Calculated properties

a Si dangling bond (backed by one Ge, one O and one Si) near the interface of HfO2/SiO2 on Si0.75Ge0.25(001) strained to Si, 0.6 Å into the Si0.75Ge0.25 from interface 1, the upper (001) face of Si0.75Ge0.25 against SiO2, total charge 0, reaction: Si-H + H2O → Si-OH + H2 by r²SCAN+rVV10 (remark: one path at one site in one model; not checked against measurements) => E_a,fwd 3.32 eV
Si dangling bond with mixed back-bonding (two O, one Si) near SiO2-covered Si(111), 1.4 Å into the amorphous SiO2 from interface 1, total charge +1, reaction: Si-H + H on an anion → bare Si + H2 by r²SCAN (remark: one path at one site in one model; the reactants have a lower arrangement; the same calculation in HSE06 missed its lab check) => E_a,fwd 0.61 eV, ΔE_rxn 0.10 eV
a-SiO2/a-InGaZnO4 interface with a nearby oxygen vacancy, 5.9 Å into the amorphous SiO2 from interface 2, total charge 0, reaction: Si-Si + H2 → Si-H + H-Si by r²SCAN+rVV10 (remark: one path at one site in one model; may include a change elsewhere in the stack; not checked against measurements) => E_a,fwd 2.48 eV, reverse barrier 2.04 eV, ΔE_rxn 0.44 eV
carbon dangling bond with three silicon back bonds near the interface between SiO2 and the polar surfaces of 4H-SiC, 0.8 Å into the 4H-SiC from interface 2, the C face, (000-1), of 4H-SiC against SiO2, total charge 0, reaction: C• + H2 → C-H + H by HSE06 (remark: one path at one site in one model; the H2 is bound to the site; the released atom ends up bonded, not free; a doubtful saddle; no saddle lies above both ends; this method missed its lab check) => E_a,fwd 0.00 eV, reverse barrier 0.98 eV
a-HfO2/a-InGa3Zn2O8 interface with a nearby oxygen vacancy, 2.0 Å into the amorphous HfO2 from interface 2, total charge +2, reaction: H in the O vacancy + H on a nearby anion → the vacancy + H2 by HISS (remark: one path at one site in one model; the reactants have a lower arrangement; not checked against measurements) => E_a,fwd 1.04 eV, ΔE_rxn 0.91 eV
unsaturated bond on a Si atom bonded to three O atoms, close to the interface of SiO2 on Si0.5Ge0.5(001) strained to match Si, 3.6 Å into the amorphous SiO2 from interface 2, total charge 0, reaction: Si• + H2 → Si-H + H by r²SCAN (remark: one path at one site in one model; the same calculation in HSE06 missed its lab check) => E_a,fwd 0.46 eV, reverse barrier 0.07 eV, ΔE_rxn 0.39 eV
an N dangling bond (backed by two Si) near the interface of SiO2 on Si3N4, 4.9 Å into the amorphous Si3N4 from interface 1, total charge 0, reaction: N-H → bare N + H on a nearby anion by RPBE (remark: one path at one site in one model; not checked against measurements) => E_a,fwd 1.95 eV, reverse barrier 0.32 eV, ΔE_rxn 1.62 eV
regular O atom near the interface of amorphous Al2O3 on β-Ga2O3(-201), 5.0 Å into the amorphous Al2O3 from interface 1, total charge +1, reaction: O-H → H on another O, sought towards the channel's middle by HSE06 (remark: one path at one site in one model; not checked against measurements) => E_a,fwd 0.98 eV
dangling bond of Si3≡Si• type near the Si(001)/Al2O3 interface, 0.5 Å into the Si from interface 2, the lower (001) face of Si against Al2O3, total charge +1, reaction: Si-H + H in a bond of the channel → bare Si + H2 by HSE06 (remark: one path at one site in one model; this method missed its lab check) => E_a,fwd 0.84 eV, reverse barrier 0.52 eV, ΔE_rxn 0.32 eV
a-ZrO2/a-Al2O3 interface with a nearby oxygen vacancy, 0.1 Å into the amorphous Al2O3 from interface 1, total charge 0, reaction: the O vacancy + H2 → 2 H on its cations by HSE06 (remark: one path at one site in one model; the start was held apart, and is no minimum; the H2 is bound to the site; a doubtful saddle; no saddle lies above both ends; not checked against measurements) => E_a,fwd 0.00 eV
ordinary Zn–O bond in the vicinity of the interface of amorphous HfO2 on amorphous In3GaZn2O8, 0.4 Å into the amorphous HfO2 from interface 2, total charge 0, reaction: Zn-O + H2 → Zn-H + H-O by RPBE (remark: one path at one site in one model; the bonds that change differ from those named; not checked against measurements) => E_a,fwd 0.75 eV, reverse barrier 0.66 eV, ΔE_rxn 0.08 eV
Si dangling bond back-bonded to two O atoms and one Si atom near the SiO2/Si0.75Ge0.25(110) interface (Si0.75Ge0.25 strained to Si), 1.4 Å into the amorphous SiO2 from interface 1, total charge +1, reaction: Si-H + H in a bond of the channel → bare Si + H2 by HISS (remark: one path at one site in one model; the same calculation in HSE06 missed its lab check) => E_a,fwd 1.61 eV, reverse barrier 1.36 eV, ΔE_rxn 0.25 eV
an O vacancy near the interface of amorphous Al2O3 on amorphous InGaZn4O7, 1.4 Å into the amorphous InGaZn4O7 from interface 2, total charge +2, reaction: H in the O vacancy + H on a nearby anion → the vacancy + H2 by r²SCAN (remark: one path at one site in one model; not checked against measurements) => E_a,fwd 0.89 eV, reverse barrier 0.35 eV, ΔE_rxn 0.54 eV
ordinary Ga–O bond in the vicinity of the interface of amorphous HfO2 on amorphous InGaZnO4, 1.4 Å into the amorphous InGaZnO4 from interface 1, total charge 0, reaction: among the atoms of Ga-O + H2, a step that breaks Ga-H, Ga-H and O-H and forms Ga-H, Ga-H and O-H by r²SCAN+rVV10 (remark: one path at one site in one model; a more direct path may be much lower; not checked against measurements) => E_a,fwd 0.85 eV, reverse barrier 1.26 eV
threefold-coordinated Si atom with one dangling bond and three C neighbours, near the interface between Al2O3 and 4H-SiC(0001), 0.8 Å into the 4H-SiC from interface 1, the Si face, (0001), of 4H-SiC against Al2O3, total charge 0, reaction: Si• + H2 → Si-H + H by r²SCAN+rVV10 (remark: one path at one site in one model; the same calculation in HSE06 missed its lab check) => E_a,fwd 0.51 eV, reverse barrier 0.08 eV, ΔE_rxn 0.43 eV
an O vacancy near the interface of GeO2 on Ge(001), 2.1 Å into the amorphous GeO2 from interface 1, total charge 0, reaction: Ge-Ge + H2 → Ge-H + H-Ge by HSE06 (remark: one path at one site in one model; may include a change elsewhere in the stack; not checked against measurements) => E_a,fwd 2.63 eV, reverse barrier 2.00 eV, ΔE_rxn 0.63 eV
a regular Hf-O bond near the interface of amorphous HfO2 on amorphous In2O3, 2.0 Å into the amorphous HfO2 from interface 1, total charge 0, reaction: Hf-O + H2 → Hf-H + H-O by r²SCAN (remark: one path at one site in one model; may include a change elsewhere in the stack; not checked against measurements) => E_a,fwd 0.83 eV, reverse barrier 0.51 eV, ΔE_rxn 0.32 eV
threefold-coordinated N with a dangling bond (bonded to three Ga) near SiO2/Al0.25Ga0.75N interfaces on polar Al0.25Ga0.75N faces, 0.9 Å into the Al0.25Ga0.75N from interface 2, the N face, (000-1), of Al0.25Ga0.75N against SiO2, total charge +1, reaction: N-H + H on an anion → bare N + H2 by r²SCAN (remark: one path at one site in one model; a lower spin state wasn't relaxed; not checked against measurements) => E_a,fwd 5.69 eV
a-HfO2/a-Al2O3 interface with a nearby oxygen vacancy, 0.9 Å into the amorphous Al2O3 from interface 1, total charge +1, reaction: H in the O vacancy → the vacancy + H on a nearby anion by HSE06 (remark: one path at one site in one model; not checked against measurements) => E_a,fwd 3.03 eV
an O vacancy near the interface of amorphous Al2O3 on amorphous InGa3Zn2O8, 0.7 Å into the amorphous Al2O3 from interface 1, total charge +2, reaction: H in the O vacancy + H on a nearby anion → the vacancy + H2 by HISS (remark: one path at one site in one model; not checked against measurements) => E_a,fwd 0.94 eV, reverse barrier 0.75 eV, ΔE_rxn 0.18 eV
a regular Si-O bond near the interface of SiO2 on GaN(1-100), 1.3 Å into the amorphous SiO2 from interface 1, total charge 0, reaction: Si-O + H2 → Si-H + H-O by HSE06 (remark: one path at one site in one model; not checked against measurements) => E_a,fwd 2.86 eV, reverse barrier 1.41 eV, ΔE_rxn 1.45 eV
Ga dangling bond back-bonded to three N atoms near the interface of Si3N4 on the polar faces of GaN, 0.6 Å into the GaN from interface 1, the Ga face, (0001), of GaN against Si3N4, total charge +1, reaction: Ga-H + H on an anion → bare Ga + H2 by HSE06 (remark: one path at one site in one model; not checked against measurements) => E_a,fwd 0.36 eV, reverse barrier 0.96 eV, ΔE_rxn -0.60 eV
near-interface Si dangling bond (back bonds: 2 Si, 1 O) in HfSiO4 on Si(001), 0.6 Å into the Si from interface 2, the lower (001) face of Si against HfSiO4, total charge 0, reaction: Si• + H2 → Si-H + H by HISS (remark: one path at one site in one model; the released atom ends up bonded, not free; the same calculation in HSE06 missed its lab check) => E_a,fwd 0.94 eV, reverse barrier 1.47 eV, ΔE_rxn -0.53 eV
near-interface Si dangling bond (back bonds: 2 Si, 1 O) in HfO2 on Si(001), 0.6 Å into the Si from interface 2, the lower (001) face of Si against HfO2, total charge 0, reaction: Si• + H2 → Si-H + H by r²SCAN+rVV10 (remark: one path at one site in one model; the released atom ends up bonded, not free; the same calculation in HSE06 missed its lab check) => E_a,fwd 0.68 eV, reverse barrier 0.69 eV, ΔE_rxn -0.01 eV
an O dangling bond (backed by one Hf) near the interface of amorphous HfO2 on monolayer WS2, 1.4 Å into the amorphous HfO2 from interface 1, total charge 0, reaction: O-H + H′2 → O-H′ + HH′ by HSE06+D3(BJ) (remark: one path at one site in one model; not checked against measurements) => E_a,fwd 1.63 eV, reverse barrier 1.56 eV, ΔE_rxn 0.07 eV
regular Si-N bond near the interface of Si3N4 on Si(001), 0.5 Å into the Si from interface 1, total charge 0, reaction: Si-N + H2O → Si-OH + H-N by HSE06 (remark: one path at one site in one model; the start is hardly a minimum; not checked against measurements) => E_a,fwd 0.02 eV, ΔE_rxn -0.64 eV
ordinary Al–O bond in the vicinity of the interface of amorphous Al2O3 on amorphous In3GaZn2O8, 2.8 Å into the amorphous Al2O3 from interface 2, total charge 0, reaction: Al-O + H2 → Al-H + H-O by RPBE (remark: one path at one site in one model; not checked against measurements) => E_a,fwd 0.72 eV
oxygen vacancy (V_O) close to the interface of arsenic-terminated In0.5Ga0.5As(001) with Al2O3, 5.2 Å into the amorphous Al2O3 from interface 1, the upper As-terminated (001) face of In0.5Ga0.5As against Al2O3, total charge +1, reaction: H in the O vacancy → the vacancy + H on a nearby anion by r²SCAN (remark: one path at one site in one model; not checked against measurements) => E_a,fwd 3.21 eV
a-HfO2/a-InGaZn4O7 interface with a nearby oxygen vacancy, 0.6 Å into the amorphous InGaZn4O7 from interface 1, total charge 0, reaction: the O vacancy + H2 → 2 H on its cations by HSE06 (remark: one path at one site in one model; the H2 is bound to the site; the reactants have a lower arrangement; not checked against measurements) => E_a,fwd 0.07 eV
Si4O5N2 on Si(001), Si dangling bond (backed by three Si, a centre of the Pb family) near the interface, 0.9 Å into the Si from interface 1, total charge 0, reaction: Si-H + H′2 → Si-H′ + HH′ by HISS (remark: one path at one site in one model; the same calculation in HSE06 missed its lab check) => E_a,fwd 2.23 eV, reverse barrier 2.10 eV, ΔE_rxn 0.13 eV
an N vacancy near the interface of Al2O3 on GaN(0001), 1.5 Å into the GaN from interface 1, the Ga face, (0001), of GaN against Al2O3, total charge +1, reaction: the N vacancy + H2 → 2 H on its cations by r²SCAN (remark: one path at one site in one model; not checked against measurements) => E_a,fwd 0.81 eV, reverse barrier 1.79 eV, ΔE_rxn -0.98 eV
N-Al2Ga dangling bond near the polar Al0.25Ga0.75N/Si3N4 interfaces, 0.8 Å into the Al0.25Ga0.75N from interface 2, the N face, (000-1), of Al0.25Ga0.75N against Si3N4, total charge 0, reaction: N• + H2 → N-H + H by HSE06 (remark: one path at one site in one model; the released atom ends up bonded, not free; the start is hardly a minimum; not checked against measurements) => E_a,fwd 0.01 eV